Relaxed structures from a DFT study of F on C's site at the Si core of the Frank partial of vacancy type in SiC (P63mc)

They can include metastable forms and reference structures, such as a clean host or a free molecule. Learned potentials proposed many of the starting structures, and made any amorphous part.

The defect in the perfect supercell (C383FSi384, charge +2, net moment 1 μB), relaxed in r2SCAN:
768
Lattice="15.992 -20.1532 0 15.992 20.1532 0 0 0 12.3107" pbc="T T T"
C 10.661 -13.226 -0.001
C 8.884 -10.7 0
Si 10.661 -10.076 0
Si 21.323 -10.074 -0.001
C 10.661 -8.188 0
C 15.992 -8.188 -0.001
C 21.322 -8.187 0
Si 7.109 -7.56 0
Si 12.439 -7.556 -0.001
Si 17.768 -7.555 -0.001
Si 23.098 -7.557 0.001
C 7.107 -5.662 0
C 12.438 -5.662 -0.001
C 17.768 -5.662 0
C 23.099 -5.663 0.002
Si 10.663 -5.039 -0.001
Si 15.992 -5.038 0
Si 21.32 -5.039 0.001
Si 26.647 -5.043 0.004
C 10.661 -3.15 -0.001
C 15.992 -3.15 0
C 21.322 -3.15 0.001
C 26.653 -3.151 0.004
C 5.326 -3.15 0.002
Si 14.216 -2.519 -0.001
Si 19.544 -2.519 0
Si 24.87 -2.52 0.002
C 14.216 -0.625 -0.001
C 19.546 -0.624 0
C 24.877 -0.625 0.002
C 30.22 -0.62 0.007
Si 15.993 -0.001 0
Si 21.32 -0.001 0.001
Si 26.646 0.002 0.002
C 15.993 1.888 0
C 21.323 1.888 0.001
C 26.653 1.888 0
Si 12.443 2.519 -0.001
Si 17.769 2.518 0
Si 23.096 2.52 0
C 12.439 4.414 0
C 17.769 4.413 0
C 23.1 4.414 0
Si 15.993 5.035 0
Si 21.321 5.037 0
C 10.662 6.926 -0.001
C 15.992 6.925 0.001
C 21.323 6.926 0
Si 14.215 7.554 0.001
Si 19.546 7.554 0.001
Si 24.875 7.559 0
C 8.884 9.453 0
C 14.215 9.45 0.002
C 19.546 9.451 0.001
Si 10.661 10.074 0.001
Si 15.992 10.067 0.002
Si 21.323 10.072 0.001
C 10.66 11.964 0.002
C 15.991 11.961 0.003
C 21.323 11.965 0.001
Si 12.435 12.589 0.003
Si 17.769 12.581 0.001
C 12.436 14.489 0.005
C 17.768 14.486 0.002
Si 15.987 15.078 0.003
C 15.992 17.011 0.015
Si 14.205 17.628 0.007
Si 15.089 -17.625 1.529
C 15.106 -15.743 1.535
Si 13.323 -15.11 1.536
Si 18.662 -15.104 1.534
C 13.328 -13.227 1.537
C 18.658 -13.224 1.536
Si 11.548 -12.593 1.538
Si 16.881 -12.59 1.536
C 11.55 -10.701 1.538
C 16.88 -10.7 1.537
C 22.211 -10.699 1.538
Si 7.996 -10.078 1.539
Si 13.326 -10.075 1.538
Si 18.657 -10.073 1.537
C 7.996 -8.188 1.539
C 13.326 -8.188 1.538
C 18.657 -8.188 1.538
C 23.987 -8.188 1.54
Si 9.774 -7.558 1.539
Si 15.103 -7.556 1.538
Si 20.433 -7.556 1.539
Si 25.762 -7.56 1.541
C 9.772 -5.662 1.538
C 15.103 -5.662 1.538
C 20.433 -5.662 1.54
C 25.764 -5.664 1.542
Si 7.999 -5.041 1.538
Si 13.327 -5.038 1.538
Si 18.656 -5.038 1.539
Si 23.984 -5.04 1.541
C 13.326 -3.15 1.538
C 18.657 -3.15 1.539
C 23.987 -3.151 1.541
C 29.317 -3.15 1.544
C 2.656 -3.144 1.544
C 7.995 -3.15 1.538
Si 6.225 -2.522 1.538
Si 11.552 -2.519 1.538
Si 16.88 -2.519 1.539
Si 22.207 -2.519 1.54
Si 27.531 -2.522 1.543
C 6.223 -0.623 1.533
C 11.551 -0.624 1.537
C 16.881 -0.625 1.538
C 22.211 -0.625 1.539
C 27.547 -0.625 1.54
Si 8.01 0.003 1.536
Si 13.33 -0.001 1.538
Si 18.657 -0.001 1.539
Si 23.983 0 1.54
Si 29.307 0.01 1.542
Si 2.922 0.122 1.495
C 2.678 1.93 1.526
C 7.999 1.89 1.536
C 13.328 1.888 1.538
C 18.658 1.888 1.539
C 23.988 1.888 1.539
C 29.32 1.887 1.537
Si 9.781 2.522 1.537
Si 15.105 2.518 1.539
Si 20.433 2.519 1.539
Si 25.759 2.522 1.538
Si 4.483 2.554 1.532
C 4.451 4.43 1.534
C 9.775 4.415 1.538
C 15.104 4.413 1.539
C 20.435 4.414 1.539
C 25.765 4.414 1.538
Si 8.002 5.043 1.537
Si 13.329 5.036 1.539
Si 18.657 5.036 1.539
Si 23.985 5.039 1.538
C 7.997 6.928 1.538
C 13.327 6.925 1.539
C 18.658 6.925 1.54
C 23.988 6.927 1.539
Si 6.223 7.563 1.537
Si 11.551 7.555 1.539
Si 16.881 7.553 1.54
Si 22.21 7.556 1.539
C 16.88 9.45 1.541
C 11.549 9.451 1.54
C 22.211 9.452 1.54
Si 7.996 10.077 1.539
Si 13.325 10.069 1.541
Si 18.658 10.068 1.54
C 13.324 11.961 1.542
C 18.657 11.962 1.541
Si 15.099 12.578 1.542
Si 20.436 12.586 1.54
C 15.099 14.48 1.546
C 20.435 14.491 1.54
Si 13.318 15.102 1.544
Si 18.662 15.078 1.543
Si 16.856 17.381 1.587
F 16.698 19.186 1.889
C 16.005 -18.298 3.053
Si 17.782 -17.625 3.081
C 17.768 -15.744 3.071
Si 15.993 -15.108 3.072
C 10.662 -13.227 3.076
C 15.993 -13.228 3.074
C 21.324 -13.222 3.076
Si 14.214 -12.592 3.075
Si 19.548 -12.59 3.076
C 8.885 -10.701 3.078
C 14.215 -10.701 3.076
C 19.546 -10.699 3.076
Si 10.661 -10.076 3.077
Si 15.992 -10.074 3.076
Si 21.323 -10.074 3.077
C 10.661 -8.188 3.077
C 15.992 -8.188 3.077
C 21.322 -8.188 3.078
Si 7.109 -7.56 3.078
Si 12.438 -7.557 3.077
Si 17.768 -7.555 3.077
Si 23.098 -7.557 3.079
C 7.106 -5.662 3.078
C 12.438 -5.662 3.077
C 17.768 -5.662 3.078
C 23.099 -5.663 3.08
Si 5.334 -5.044 3.081
Si 10.663 -5.039 3.077
Si 15.992 -5.038 3.077
Si 21.32 -5.039 3.079
Si 26.647 -5.044 3.082
C 10.661 -3.15 3.076
C 15.992 -3.15 3.077
C 21.322 -3.15 3.079
C 26.652 -3.152 3.081
C 5.326 -3.147 3.076
Si 3.558 -2.526 3.085
Si 8.889 -2.52 3.077
Si 14.216 -2.519 3.077
Si 19.544 -2.519 3.078
Si 24.87 -2.521 3.08
C 3.543 -0.62 3.065
C 8.886 -0.624 3.075
C 14.216 -0.625 3.077
C 19.546 -0.625 3.078
C 24.876 -0.625 3.078
C 30.186 -0.642 3.091
Si 5.361 0.01 3.077
Si 10.668 0 3.076
Si 15.993 -0.001 3.077
Si 21.32 -0.001 3.078
Si 26.644 0 3.079
C 5.335 1.893 3.073
C 10.663 1.888 3.076
C 15.993 1.888 3.078
C 21.323 1.888 3.078
C 26.653 1.887 3.077
Si 7.122 2.527 3.076
Si 12.442 2.519 3.077
Si 17.769 2.518 3.078
Si 23.096 2.52 3.078
Si 28.42 2.524 3.078
C 7.111 4.417 3.076
C 12.439 4.413 3.077
C 17.769 4.413 3.078
C 23.1 4.414 3.077
C 28.43 4.413 3.075
Si 5.34 5.05 3.079
Si 10.665 5.038 3.077
Si 15.993 5.035 3.078
Si 21.321 5.037 3.078
Si 26.649 5.041 3.076
C 10.662 6.926 3.077
C 15.992 6.925 3.079
C 21.323 6.926 3.078
Si 8.887 7.559 3.077
Si 14.215 7.553 3.079
Si 19.546 7.554 3.079
Si 24.875 7.558 3.077
C 14.214 9.449 3.08
C 8.884 9.453 3.078
C 19.546 9.451 3.079
Si 10.66 10.073 3.079
Si 15.991 10.066 3.081
Si 21.323 10.072 3.079
C 10.66 11.963 3.08
C 15.99 11.96 3.083
C 21.322 11.964 3.079
Si 12.434 12.587 3.082
Si 17.77 12.578 3.083
C 12.436 14.487 3.083
C 17.766 14.48 3.084
Si 15.976 15.053 3.106
C 15.969 16.949 3.118
Si 14.191 17.603 3.094
Si 31.861 0.036 3.285
Si 15.092 -17.628 4.627
C 15.107 -15.745 4.607
Si 13.322 -15.112 4.613
Si 18.661 -15.109 4.614
C 13.328 -13.228 4.614
C 18.658 -13.227 4.612
Si 11.548 -12.594 4.615
Si 16.881 -12.591 4.613
C 11.55 -10.701 4.616
C 16.88 -10.701 4.614
C 22.211 -10.699 4.616
Si 7.996 -10.078 4.617
Si 13.326 -10.075 4.615
Si 18.657 -10.074 4.615
C 7.996 -8.188 4.617
C 13.326 -8.188 4.615
C 18.657 -8.188 4.616
C 23.987 -8.188 4.618
Si 9.774 -7.558 4.616
Si 15.103 -7.556 4.615
Si 20.433 -7.556 4.617
Si 25.762 -7.56 4.619
C 9.772 -5.662 4.616
C 15.103 -5.662 4.616
C 20.433 -5.662 4.617
C 25.764 -5.664 4.62
Si 7.998 -5.041 4.617
Si 13.327 -5.039 4.616
Si 18.656 -5.038 4.617
Si 23.984 -5.04 4.619
C 13.326 -3.15 4.616
C 18.657 -3.15 4.617
C 23.987 -3.151 4.619
C 29.311 -3.16 4.63
C 2.664 -3.15 4.619
C 7.995 -3.15 4.615
Si 6.224 -2.522 4.617
Si 11.552 -2.519 4.615
Si 16.88 -2.519 4.616
Si 22.207 -2.519 4.618
Si 27.528 -2.527 4.624
C 0.888 -0.641 4.638
C 6.219 -0.625 4.614
C 11.551 -0.625 4.615
C 16.881 -0.625 4.616
C 22.211 -0.625 4.617
C 27.53 -0.63 4.622
Si 2.669 0.011 4.62
Si 8.006 0.002 4.614
Si 13.33 -0.001 4.615
Si 18.657 -0.001 4.617
Si 23.983 0 4.617
Si 29.284 0 4.643
C 2.666 1.888 4.611
C 7.999 1.889 4.614
C 13.328 1.888 4.616
C 18.658 1.888 4.617
C 23.988 1.888 4.617
C 29.317 1.884 4.615
Si 4.452 2.528 4.616
Si 9.78 2.521 4.615
Si 15.105 2.518 4.616
Si 20.433 2.519 4.617
Si 25.759 2.521 4.617
C 4.443 4.416 4.612
C 9.774 4.414 4.616
C 15.104 4.413 4.617
C 20.435 4.413 4.617
C 25.765 4.414 4.615
Si 8.002 5.042 4.616
Si 13.329 5.036 4.617
Si 18.657 5.035 4.617
Si 23.985 5.039 4.616
C 7.997 6.928 4.616
C 13.327 6.925 4.617
C 18.658 6.925 4.617
C 23.988 6.926 4.616
Si 6.223 7.562 4.616
Si 11.55 7.555 4.617
Si 16.881 7.553 4.618
Si 22.21 7.556 4.617
C 11.548 9.45 4.618
C 16.881 9.449 4.619
C 22.211 9.452 4.617
Si 7.996 10.077 4.617
Si 13.324 10.068 4.619
Si 18.658 10.068 4.619
C 13.322 11.958 4.621
C 18.658 11.961 4.621
Si 15.097 12.574 4.628
Si 20.436 12.589 4.619
C 15.092 14.469 4.638
C 20.433 14.49 4.618
Si 13.316 15.098 4.628
Si 18.66 15.101 4.623
Si 16.879 17.603 4.644
C 3.553 -0.625 6.145
C 15.993 -18.268 6.151
Si 17.772 -17.626 6.154
C 17.77 -15.739 6.15
Si 15.994 -15.11 6.151
C 10.661 -13.226 6.154
C 15.992 -13.227 6.151
C 21.324 -13.225 6.153
Si 14.214 -12.592 6.153
Si 19.548 -12.591 6.152
C 8.884 -10.701 6.155
C 14.215 -10.701 6.154
C 19.546 -10.7 6.153
Si 10.661 -10.076 6.154
Si 15.992 -10.074 6.153
Si 21.323 -10.074 6.154
C 10.661 -8.188 6.155
C 15.992 -8.188 6.154
C 21.322 -8.188 6.155
Si 7.109 -7.56 6.156
Si 12.438 -7.556 6.154
Si 17.768 -7.555 6.155
Si 23.098 -7.557 6.157
C 7.107 -5.663 6.155
C 12.438 -5.662 6.154
C 17.768 -5.662 6.155
C 23.099 -5.663 6.157
Si 5.334 -5.043 6.157
Si 10.663 -5.039 6.155
Si 15.992 -5.038 6.155
Si 21.32 -5.039 6.156
Si 26.646 -5.044 6.161
C 5.33 -3.15 6.155
C 10.661 -3.15 6.154
C 15.992 -3.15 6.155
C 21.322 -3.15 6.156
C 26.65 -3.153 6.162
Si 3.56 -2.523 6.16
Si 8.888 -2.52 6.154
Si 14.216 -2.519 6.155
Si 19.544 -2.519 6.156
Si 24.869 -2.521 6.159
C 8.885 -0.625 6.152
C 14.216 -0.625 6.154
C 19.546 -0.625 6.155
C 24.872 -0.626 6.158
C 30.203 -0.629 6.162
Si 5.337 0.003 6.152
Si 10.667 0 6.153
Si 15.993 -0.001 6.155
Si 21.32 -0.001 6.156
Si 26.64 0 6.162
Si 31.972 0.001 6.185
C 5.332 1.889 6.151
C 10.663 1.888 6.154
C 15.993 1.888 6.155
C 21.323 1.888 6.156
C 26.651 1.887 6.155
Si 7.115 2.523 6.153
Si 12.442 2.519 6.155
Si 17.769 2.518 6.155
Si 23.096 2.52 6.155
Si 28.421 2.525 6.157
C 7.109 4.415 6.153
C 12.439 4.413 6.155
C 17.77 4.413 6.156
C 23.1 4.414 6.155
C 28.43 4.414 6.152
Si 5.336 5.043 6.153
Si 10.665 5.038 6.155
Si 15.993 5.035 6.156
Si 21.321 5.037 6.155
Si 26.649 5.041 6.154
C 10.662 6.926 6.155
C 15.992 6.925 6.157
C 21.323 6.926 6.156
Si 8.887 7.559 6.155
Si 14.216 7.553 6.156
Si 19.546 7.554 6.156
Si 24.875 7.558 6.155
C 14.215 9.45 6.158
C 8.884 9.452 6.155
C 19.546 9.45 6.158
Si 10.66 10.073 6.157
Si 15.992 10.067 6.16
Si 21.323 10.073 6.156
C 10.659 11.963 6.158
C 15.992 11.958 6.163
C 21.323 11.964 6.157
Si 12.433 12.588 6.161
Si 17.768 12.586 6.159
C 12.433 14.486 6.164
C 17.767 14.488 6.159
Si 15.988 15.097 6.168
C 15.986 16.993 6.17
Si 14.207 17.625 6.167
Si 15.096 -17.623 7.687
C 15.103 -15.736 7.687
Si 13.323 -15.108 7.691
Si 18.662 -15.107 7.689
C 13.326 -13.225 7.692
C 18.658 -13.225 7.69
Si 11.547 -12.592 7.693
Si 16.882 -12.589 7.689
C 11.55 -10.7 7.693
C 16.88 -10.699 7.691
C 22.211 -10.7 7.693
Si 7.996 -10.078 7.694
Si 13.326 -10.074 7.692
Si 18.657 -10.073 7.692
C 7.996 -8.188 7.694
C 13.326 -8.188 7.693
C 18.657 -8.187 7.693
C 23.987 -8.188 7.695
Si 9.774 -7.558 7.694
Si 15.103 -7.556 7.693
Si 20.433 -7.556 7.694
Si 25.762 -7.56 7.697
C 9.773 -5.663 7.693
C 15.103 -5.662 7.694
C 20.433 -5.662 7.695
C 25.763 -5.664 7.699
Si 7.999 -5.041 7.694
Si 13.327 -5.038 7.693
Si 18.656 -5.038 7.694
Si 23.984 -5.04 7.697
C 2.665 -3.151 7.696
C 7.996 -3.15 7.693
C 13.326 -3.15 7.693
C 18.657 -3.15 7.695
C 23.987 -3.151 7.697
C 29.316 -3.154 7.703
Si 6.225 -2.521 7.692
Si 11.552 -2.519 7.693
Si 16.88 -2.519 7.694
Si 22.207 -2.519 7.696
Si 27.534 -2.522 7.699
C 0.894 -0.63 7.692
C 6.221 -0.625 7.687
C 11.551 -0.625 7.692
C 16.881 -0.625 7.694
C 22.21 -0.625 7.696
C 27.538 -0.626 7.697
Si 2.672 0.004 7.686
Si 8.003 0.001 7.69
Si 13.33 -0.001 7.693
Si 18.657 -0.001 7.694
Si 23.982 0 7.696
Si 29.305 0.002 7.697
C 2.667 1.888 7.688
C 7.998 1.888 7.691
C 13.328 1.888 7.693
C 18.658 1.888 7.694
C 23.987 1.888 7.695
C 29.317 1.889 7.692
Si 4.449 2.526 7.689
Si 9.779 2.521 7.692
Si 15.106 2.518 7.694
Si 20.433 2.519 7.695
Si 25.758 2.522 7.694
C 4.444 4.416 7.69
C 9.774 4.414 7.693
C 15.104 4.413 7.694
C 20.435 4.413 7.694
C 25.765 4.414 7.693
Si 8.001 5.041 7.692
Si 13.329 5.036 7.694
Si 18.657 5.035 7.695
Si 23.985 5.039 7.694
C 7.997 6.927 7.693
C 13.327 6.925 7.695
C 18.658 6.925 7.695
C 23.988 6.927 7.694
Si 6.222 7.561 7.692
Si 11.551 7.556 7.694
Si 16.881 7.553 7.696
Si 22.21 7.556 7.694
C 16.881 9.449 7.697
C 11.549 9.451 7.695
C 22.211 9.452 7.695
Si 7.996 10.077 7.694
Si 13.326 10.07 7.697
Si 18.658 10.07 7.696
C 13.325 11.962 7.699
C 18.657 11.963 7.697
Si 15.101 12.586 7.7
Si 20.435 12.591 7.695
C 15.101 14.486 7.704
C 20.434 14.49 7.695
Si 13.321 15.106 7.701
Si 18.66 15.107 7.697
Si 16.882 17.624 7.703
Si 15.983 -20.144 9.201
C 15.993 -18.26 9.223
Si 17.772 -17.622 9.22
C 17.77 -15.735 9.228
Si 15.994 -15.101 9.223
C 10.661 -13.225 9.232
C 15.993 -13.221 9.228
C 21.324 -13.224 9.23
Si 14.213 -12.589 9.23
Si 19.548 -12.589 9.229
C 8.884 -10.7 9.233
C 14.215 -10.699 9.231
C 19.546 -10.699 9.231
Si 10.661 -10.075 9.232
Si 15.992 -10.073 9.231
Si 21.323 -10.074 9.232
C 10.661 -8.188 9.232
C 15.992 -8.188 9.232
C 21.322 -8.187 9.233
Si 7.109 -7.56 9.233
Si 12.439 -7.556 9.232
Si 17.768 -7.555 9.232
Si 23.098 -7.557 9.234
C 7.107 -5.663 9.233
C 12.438 -5.662 9.232
C 17.768 -5.662 9.233
C 23.098 -5.663 9.235
Si 5.334 -5.043 9.232
Si 10.663 -5.04 9.232
Si 15.992 -5.038 9.232
Si 21.32 -5.039 9.234
Si 26.648 -5.042 9.237
C 5.331 -3.15 9.232
C 10.661 -3.151 9.232
C 15.992 -3.15 9.233
C 21.322 -3.15 9.234
C 26.653 -3.151 9.238
Si 3.561 -2.521 9.228
Si 8.889 -2.52 9.231
Si 14.216 -2.519 9.232
Si 19.544 -2.519 9.234
Si 24.871 -2.52 9.236
C 3.56 -0.624 9.222
C 8.888 -0.625 9.227
C 14.216 -0.625 9.232
C 19.546 -0.624 9.233
C 24.875 -0.625 9.235
C 30.208 -0.624 9.233
Si 5.342 0.004 9.223
Si 10.668 0 9.23
Si 15.993 -0.001 9.233
Si 21.32 -0.001 9.234
Si 26.644 0.001 9.233
C 5.334 1.89 9.227
C 10.664 1.888 9.23
C 15.993 1.888 9.233
C 21.323 1.888 9.234
C 26.651 1.888 9.233
Si 7.116 2.524 9.228
Si 12.443 2.519 9.232
Si 17.769 2.518 9.233
Si 23.096 2.52 9.233
Si 28.419 2.527 9.227
C 7.109 4.416 9.23
C 12.439 4.413 9.233
C 17.769 4.413 9.233
C 23.1 4.414 9.233
C 28.429 4.417 9.229
Si 5.337 5.045 9.228
Si 10.665 5.038 9.232
Si 15.993 5.035 9.233
Si 21.321 5.037 9.233
Si 26.648 5.042 9.231
C 10.662 6.926 9.233
C 15.992 6.925 9.234
C 21.323 6.926 9.233
Si 8.887 7.559 9.232
Si 14.216 7.554 9.234
Si 19.546 7.554 9.234
Si 24.874 7.559 9.232
C 8.884 9.453 9.233
C 14.215 9.451 9.235
C 19.546 9.451 9.235
Si 10.661 10.074 9.234
Si 15.992 10.069 9.236
Si 21.323 10.073 9.234
C 10.66 11.964 9.236
C 15.992 11.963 9.238
C 21.323 11.964 9.234
Si 12.435 12.591 9.237
Si 17.769 12.588 9.235
C 12.437 14.489 9.24
C 17.768 14.489 9.236
Si 15.992 15.105 9.237
C 15.991 17.001 9.245
Si 14.211 17.629 9.237
Si 15.086 -17.598 10.738
C 0.907 -0.629 10.741
Si 2.682 0.016 10.744
C 15.101 -15.722 10.761
Si 13.319 -15.103 10.767
Si 18.663 -15.102 10.763
C 13.325 -13.222 10.769
C 18.658 -13.222 10.768
Si 11.546 -12.591 10.77
Si 16.881 -12.589 10.768
C 11.549 -10.699 10.771
C 16.88 -10.699 10.77
C 22.211 -10.699 10.77
Si 7.996 -10.078 10.772
Si 13.326 -10.074 10.771
Si 18.657 -10.073 10.77
C 7.996 -8.188 10.772
C 13.326 -8.188 10.771
C 18.657 -8.187 10.771
C 23.987 -8.188 10.773
Si 9.774 -7.558 10.771
Si 15.103 -7.556 10.771
Si 20.433 -7.556 10.772
Si 25.762 -7.559 10.774
C 9.773 -5.663 10.771
C 15.103 -5.662 10.771
C 20.433 -5.662 10.773
C 25.764 -5.663 10.776
Si 7.999 -5.041 10.771
Si 13.327 -5.038 10.771
Si 18.656 -5.038 10.772
Si 23.984 -5.04 10.774
C 7.996 -3.151 10.771
C 13.326 -3.15 10.771
C 18.657 -3.15 10.772
C 23.987 -3.15 10.774
C 2.665 -3.148 10.773
C 29.321 -3.149 10.78
Si 6.225 -2.523 10.768
Si 11.552 -2.519 10.771
Si 16.88 -2.519 10.772
Si 22.207 -2.519 10.773
Si 27.535 -2.522 10.776
C 6.23 -0.625 10.759
C 11.551 -0.625 10.77
C 16.881 -0.625 10.772
C 22.211 -0.624 10.773
C 27.541 -0.625 10.775
Si 8.012 0.002 10.765
Si 13.33 -0.001 10.771
Si 18.657 -0.001 10.772
Si 23.983 0 10.773
Si 29.301 0.01 10.755
C 2.67 1.893 10.763
C 8.001 1.889 10.767
C 13.328 1.888 10.771
C 18.658 1.888 10.772
C 23.988 1.888 10.773
C 29.318 1.893 10.768
Si 4.455 2.531 10.761
Si 9.781 2.522 10.769
Si 15.105 2.518 10.771
Si 20.433 2.519 10.772
Si 25.759 2.522 10.771
C 4.445 4.419 10.768
C 9.775 4.415 10.77
C 15.104 4.413 10.772
C 20.435 4.414 10.772
C 25.765 4.415 10.771
Si 8.002 5.042 10.768
Si 13.329 5.036 10.772
Si 18.657 5.036 10.772
Si 23.985 5.039 10.771
C 7.997 6.928 10.77
C 13.327 6.925 10.772
C 18.658 6.925 10.773
C 23.988 6.927 10.772
Si 6.223 7.563 10.768
Si 11.551 7.556 10.772
Si 16.881 7.553 10.773
Si 22.21 7.556 10.772
C 16.881 9.45 10.774
C 11.55 9.452 10.773
C 22.211 9.452 10.773
Si 7.996 10.077 10.771
Si 13.326 10.071 10.774
Si 18.658 10.069 10.773
C 13.326 11.963 10.775
C 18.658 11.963 10.774
Si 15.101 12.585 10.775
Si 20.436 12.59 10.772
C 15.101 14.489 10.777
C 20.434 14.49 10.773
Si 13.32 15.108 10.777
Si 18.661 15.104 10.77
Si 16.887 17.624 10.77
Si 15.904 -20.033 12.08
C 15.994 -18.219 12.292
Si 17.781 -17.604 12.286
C 17.772 -15.729 12.303
Si 15.992 -15.104 12.304
C 15.992 -13.224 12.308
C 21.325 -13.221 12.307
Si 14.213 -12.59 12.308
Si 19.548 -12.589 12.307
C 14.215 -10.7 12.309
C 19.546 -10.699 12.309
Si 15.992 -10.073 12.309
Si 5.335 -5.045 12.309
Si 3.559 -2.53 12.302
Si 8.889 -2.52 12.309
C 3.574 -0.629 12.276
C 8.887 -0.624 12.307
Si 5.377 0.01 12.292
Si 10.668 0 12.309
C 5.339 1.894 12.303
C 10.664 1.888 12.309
Si 7.125 2.528 12.304
Si 28.421 2.527 12.306
C 7.111 4.418 12.307
C 28.431 4.416 12.308
Si 10.665 5.039 12.309
Si 26.649 5.042 12.309
Si 5.341 5.051 12.302
Si 8.887 7.559 12.309
